Computed values

* Sn3Si5GeC3 [Cm]: SevenNet-l3i5 (machine-learned potential) enthalpy of formation 0.39 eV atom⁻¹